Simulation summary

CH3CH2CHC adsorbed on the Al/Ru-terminated RuAl(110) surface; rev-vdW-DF2 (remark: this method missed its lab check); formation energy (reference species: CH4(g), H2(g)): 2.72 eV
HCOO on Cl/Ir(111) at an Cl precoverage of 7.8 atoms/nm², 1.03 nm² cell; RPBE//rev-vdW-DF2 (remark: the same calculation in rev-vdW-DF2 missed its lab check on clean surfaces; the search may have missed a lower arrangement of the layer); E_f [H2O(g)/CH4(g)/H2(g) reference]: 3.30 eV; change in adsorption energy relative to the clean surface (positive = weaker binding): 1.27 eV
F on O's site in amorphous In-Zn oxide (In:Zn = 5:1), at an O site originally bonded to Zn at 2.07 Å, In at 2.16 Å, In at 2.19 Å, In at 2.33 Å, Fermi level at the conduction band minimum, against ½F2 and ½O2; HSE06 (remark: a learned potential made the glass; not checked against measurements; one site in one model; includes a lasting rearrangement of the glass); E_f (q = +1): -1.62 eV
atomic H adsorbed on Si-terminated CoSi2(111) precovered with 1.8 PF3 per nm², 1.12 nm² cell; RPBE//rev-vdW-DF2 (remark: the same calculation in rev-vdW-DF2 missed its lab check on clean surfaces); ΔEf (vs. H2(g)): -0.18 eV; change in adsorption energy relative to the clean surface (positive = weaker binding): 0.09 eV
N on O's site near the interface of Al2O3 on GaN(0001), 2.7 Å into the amorphous Al2O3 from interface 1, the Ga face, (0001), of GaN against Al2O3, at a site bonded to 3 Al, Fermi level at the VBM of GaN, against N2 molecules and O2 molecules; HISS (remark: one site in one model; not checked against measurements); E_f (q = 0): 5.00 eV; E_f (q = -1): 6.99 eV
CCHCHCCHC adsorbed on tetragonal MoSi2(110) with mixed Mo/Si termination; RPBE//rev-vdW-DF2 (remark: the same calculation in rev-vdW-DF2 missed its lab check); formation energy (reference species: CH4(g), H2(g)): 8.25 eV
SiH3 adsorbed on the mixed nickel/silicon-terminated (111) face of NiSi already covered with 6.9 chlorine atoms per square nanometer, 1.16 nm² cell; RPBE//rev-vdW-DF2 (remark: the same calculation in rev-vdW-DF2 missed its lab check on clean surfaces); formation energy (reference species: SiH4(g), H2(g)): 0.28 eV; change in adsorption energy relative to the clean surface (positive = weaker binding): 0.81 eV
Al(CH3CH(CH2)CH3)2Cp adsorbed on Al-terminated D023-ZrAl3(110); rev-vdW-DF2 (remark: this method missed its lab check; some starts fell apart, so it may be short-lived); formation energy E_f with respect to Al(CH3CH(CH2)CH3)2Cp(g): -1.37 eV; formation energy (reference species: Al(s), CH4(g), H2(g)): 9.53 eV
HfHCp adsorbed on Hf/N-terminated HfN(100); rev-vdW-DF2 (remark: this method missed its lab check); formation energy (reference species: Hf(s), CH4(g), H2(g)): 3.99 eV
atomic Ru adsorbed on Ru/Si-terminated CsCl-type RuSi(110) precovered with 4.1 F per nm², 0.97 nm² cell; r²SCAN+rVV10//rev-vdW-DF2 (remark: the same calculation in rev-vdW-DF2 missed its lab check on clean surfaces; the surface itself rearranges); E_form relative to bulk Ru: 1.65 eV; change in adsorption energy relative to the clean surface (positive = weaker binding): -0.01 eV
CH2CHNCH adsorbed on the (100) facet of NiAl with Al as the terminating layer; rev-vdW-DF2 (remark: this method missed its lab check); E_f [CH4(g)/NH3(g)/H2(g) reference]: 2.50 eV
interstitial H near the interface of amorphous Al2O3 on amorphous Si3N4, 4.6 Å into the amorphous Al2O3 from interface 1, bonded to 1 O at charge +1, bonded to 1 Al at charge -1, Fermi level at the VBM of amorphous Si3N4, against H2 molecules; r²SCAN (remark: one site in one model; its depth differs with its charge; not checked against measurements); E_f (q = +1): -0.24 eV